The Ag_Au[0] defect in AuAg2Sn in P4/mmm (32-site supercell, all Δμ = 0 relative to the elemental phases) was studied in r2SCAN+rVV10+SOC (remark: doubtful: it includes the strain energy of another functional's geometry), where its ΔEf equals 0.18 eV.
The Cd_Sn defect in Sc6AlSn in P4/mmm (1 out of 4) was studied in r²SCAN, where its DOS near EF (about ±0.4 eV) equals 1.377 states/eV per atom.
Within r2SCAN+D4, AuAlClBr3 in P1 is found to have an enthalpy of formation of -1.09 eV atom⁻¹.
Na substituting for Rb in RbKPdBr4 in Pmmm (1 in 8) was studied in r²SCAN, where its lattice parameter a equals 4.381 Å, its unit-cell edge length b equals 7.444 Å, its lattice parameter c equals 7.581 Å, its average distance from the dopant site to its 8 nearest neighbors equals 3.316 Å and its change in average atomic volume equals -1.498 %.
B2 DyAl was studied in LDA, where its magnetic moment per atom equals 2.58 μB/atom.
Within r2SCAN+SOC, Mg3Rh2Zn4 in C2/m is found to have a DOS near EF (about ±0.2 eV) of 0.320 states/eV per atom.
Within MACE-MPA-0 (machine-learned potential), Pd substituting for Rh in MgZrRh in Pnma (1 in 8) is found to have an energy of substitution of 0.14 eV.
the Ag2Al (010) surface in P21/m (6.0 Å slab) was studied in HISS, where its computed energy band gap equals 0.00 eV.
Li2TlAsSeS3 in Cm was studied in PBEsol, where its longitudinal wave velocity of the polycrystalline aggregate equals 3.292 km s⁻¹, its transverse wave speed cT in a polycrystalline solid equals 1.768 km s⁻¹ and its Debye temperature derived from elastic moduli equals 208.8 K.
Within HISS, the Na2AuCoO4 (010) surface in Amm2 (9.0 Å slab) (remark: not the ground state) is found to have a magnetic moment per atom of 0.25 μB/atom.
Within r2SCAN+SOC, L10 VPt is found to have a DOS near EF (about ±0.2 eV) of 0.616 states/eV per atom and a ⟨vF⟩ of 4.915 10⁵ m/s.
The Zn_Pd defect (next to 6 Ag, 2 In and 3 Ni) in PdNiAgIn2 in P3m1 (1 out of 6) was studied in PET-OMat-S (machine-learned potential), where its energy of substitution equals 0.16 eV.
Pb substituting for Al (next to 4 Pt) in Pt2CuAl3 in P-4m2 (1 in 12) was studied in HSE06 (remark: doubtful: it includes the strain energy of another functional's geometry), where its energy of substitution equals 1.91 eV.
Within PBEsol, HfNbNi2Si4 in P4mm is found to have a lattice parameter a of 3.590 Å, a lattice parameter c of 8.697 Å, a D_calc of 7.422 g cm⁻³, a mean nearest-neighbour (NN) spacing of 2.449 Å and an average distance between Hf and its 12 nearest neighbours of 2.808 Å.
The In_Ta defect (7-fold site) in Ta3B4 in Immm (1 out of 15) was studied in BEEF-vdW (remark: doubtful: it includes the strain energy of another functional's geometry), where its energy of substitution equals 4.55 eV.
Within PBEsol, Y4Au2MgGa in C2/m is found to have a DOS near EF (about ±0.4 eV) of 0.930 states/eV per atom.
Within r²SCAN, the v_Nb[0] defect (site 5 of 5) in Nb11Mo in C2/m (supercell of 36 atoms, under molybdenum-rich conditions) is found to have a ΔEf of 3.00 eV.
the Ti5Rh4Pt (110) surface in P4/mmm (6.1 Å slab) was studied in LDA (remark: doubtful: it includes the strain energy of another functional's geometry), where its specific surface energy equals 2.48 J/m².
Within r²SCAN, the Sc_Hf[0] defect (site 2 of 3) in ScHf5N6 in C2/m (36-atom simulation cell) is found to have an average outward movement of the atoms coordinating the defect site of 0.006 Å and a largest displacement magnitude among host-lattice atoms of 0.023 Å.
the Hf2MnRh (110) surface in P4/mmm (11.2 Å slab) was studied in HSE06 (remark: doubtful: it includes the strain energy of another functional's geometry), where its specific surface energy equals 1.77 J/m².
The Zn_Mn defect in AlB2-type MnB2 (1 out of 8) was studied in PBEsol+DMFT, where its max. long-lived d moment (PM state) equals 2.357 μB and its largest instantaneous d-shell moment m_inst equals 2.872 μB.
Within r2SCAN+rVV10, the Sr_Si[0] defect in cubic perovskite SrSiO3 (40-atom simulation cell) (remark: doubtful) is found to have a cell spin magnetic moment of 1.997 μB.
Within HSE06, the Cl_O defect (2-fold site) in SrV3O7 in Pmmn (1 out of 28) is found to have a lattice parameter a of 5.311 Å, a unit-cell edge length b of 10.42 Å, a lattice parameter c of 5.722 Å, an average distance from the dopant site to its nearest neighbor of 2.265 Å and a change in average atomic volume of 2.893 %.
The Bi_Ni defect in La3NiAlS7 in P63 (1 out of 4) was studied in PBEsol (remark: not the ground state), where its computed energy separation between the highest filled and lowest empty states equals 0.000 eV.